Simulation summary

| Formula | Symmetry | System | Functional | Result | experimental value |
|---|---|---|---|---|---|
| cubic trihafnium tetranitride | - | -3% uniaxial strain along [110] | PBEsol | min. optical phonon freq. at Γ (imag. as negative) 101.7 cm^-1 | - |
| γ-gallium monoselenide | R3m | +1% uniaxial strain along [1-100] | LDA | min. optical phonon freq. at Γ (imag. as negative) 55.49 cm^-1 | - |
| Ca$_2$ZrTiN$_4$ | P4mm | - | SevenNet-l3i5 (machine-learned potential) | min. optical phonon freq. at Γ (imag. as negative) 93.18 cm^-1 | - |
| BeHgS$_2$ | Cm | +0.75% biaxial strain in the (001) plane | r²SCAN | min. optical phonon freq. at Γ (imag. as negative) 22.79 cm^-1; average electronic part of the relative permittivity 6.693; direction-averaged n(0) 2.587 | - |
| CaZnIn5 | P4/mmm | - | PBEsol | min. optical phonon freq. at Γ (imag. as negative) 48.34 cm^-1; phonon-limited basal-plane resistivity at room temperature 12.64 μΩ·cm; phonon-limited resistivity along the c axis at room temperature 16.90 μΩ·cm; λ$_{ep}$ 0.580; average distance an electron travels between collisions at room temperature 8.817 nm | - |
| MgLaY | I4mm | - | PET-MAD-S 1.6 (machine-learned potential) | min. optical phonon freq. at Γ (imag. as negative) 46.87 cm^-1 | - |
| TaCu$_2$ | P6/mmm | - | HSE06 | min. optical phonon freq. at Γ (imag. as negative) 99.26 cm^-1 | - |
| BaFCl | P4/nmm | on the lattice of EuFCl | HSE06 | min. optical phonon freq. at Γ (imag. as negative) 86.65 cm^-1 | - |
| HfNbSn | I4/mmm | - | HSE06 | min. optical phonon freq. at Γ (imag. as negative) 71.36 cm^-1 | - |
| Au$_4$Cu$_2$Ga | I4/mmm | - | PBEsol | min. optical phonon freq. at Γ (imag. as negative) -38.45 cm^-1 | - |
| LaMg$_2$Zn$_2$ | I4/mmm | - | PBEsol | min. optical phonon freq. at Γ (imag. as negative) 95.30 cm^-1 | - |
| GeSiC$_2$ | R3m | at 10 GPa | r²SCAN | min. optical phonon freq. at Γ (imag. as negative) 168.4 cm^-1; lattice thermal conductivity in the c direction at room temperature 169.8 W/m-K | - |
| Ca$_4$YScS$_6$ | C2/m | on the lattice of Ca4YScSe6 | PBEsol | min. optical phonon freq. at Γ (imag. as negative) 104.0 cm^-1 | - |
| Ti$_2$Mo$_2$Se$_5$Te$_3$ | P3m1 | +1% biaxial strain in the (0001) plane | rVV10 | min. optical phonon freq. at Γ (imag. as negative) 12.07 cm^-1 | - |
| Y$_8$Si$_5$C | I$\bar{4}$ | -1.2% biaxial strain in the (001) plane | PBEsol | min. optical phonon freq. at Γ (imag. as negative) -56.65 cm^-1 | - |
| Cd$_2$HgSSe$_2$ | P3m1 | - | PBEsol+D3(BJ) | min. optical phonon freq. at Γ (imag. as negative) 19.59 cm^-1 | - |
| Nb$_2$W$_3$Mo$_4$ | P$\bar{3}$m1 | -0.5% biaxial strain in the (0001) plane | PBEsol | min. optical phonon freq. at Γ (imag. as negative) 117.6 cm^-1 | - |
| LiRbKAs | F$\bar{4}$3m | - | PBEsol | min. optical phonon freq. at Γ (imag. as negative) -89.57 cm^-1 | - |
| GaAl$_3$N$_2$P$_2$ | P3m1 | +4.5% biaxial strain in the (0001) plane, other dimensions held | r²SCAN | min. optical phonon freq. at Γ (imag. as negative) 92.83 cm^-1 | - |
| rhodium bromide | C2/m | at 4 GPa | r2SCAN+D3(BJ) | min. optical phonon freq. at Γ (imag. as negative) 80.88 cm^-1 | - |
| Al$_6$P$_2$AsSb$_3$ | P3m1 | -3% biaxial strain in the (11-20) plane | PET-OMAD-S (machine-learned potential) | min. optical phonon freq. at Γ (imag. as negative) 31.36 cm^-1 | - |
| RbSrCO3F | P-6m2 | - | PBEsol | min. optical phonon freq. at Γ (imag. as negative) 85.18 cm^-1; average electronic part of the relative permittivity 2.446; direction-averaged n(0) 1.564; birefringence Δn (n$_e$ − n$_o$) -0.117 | - |
| copper aluminium disulphide | P6$_3$/mmc | - | r2SCAN+D3(BJ)-ATM | min. optical phonon freq. at Γ (imag. as negative) 22.99 cm^-1; average electronic part of the relative permittivity 6.315; direction-averaged n(0) 2.513 | CuAlS2 (chalcopyrite, I-42d): refractive index 2.4 |
| CaIrSn | P4/nmm | at 4.5 GPa | PET-OMAD-S (machine-learned potential) | min. optical phonon freq. at Γ (imag. as negative) 88.57 cm^-1 | - |